DFT results

## a-InGaZnO4 (low density, 5.24 g/cc), O atom (bonded to 1 In, 1 Ga and 1 Zn; 2.92 Å from the defect) at an O vacancy holding one H (charge -1; as H on metal; the missing O was bonded to 1 In, 1 Ga and 1 Zn; nearest metals Ga at 1.7 Å, Zn at 1.9 Å, Zn at 2.9 Å, In at 3.2 Å and In at 3.6 Å)
r2SCAN results
remark: not checked against measurements; a learned potential made the glass; it may ionize in a larger cell; metals trap two of the electrons, and in HSE06 such forms are almost never as stable as charge +1; without the cell's charged background, about 0.2 eV higher per unit of positive charge; with the core hole its sign may differ
O 1s XPS binding energy shift (initial-state approximation) referenced to the mean of all O sites in the defect-free film: -0.34 eV
change in the atom's initial-state O 1s binding energy on introducing the defect: -0.17 eV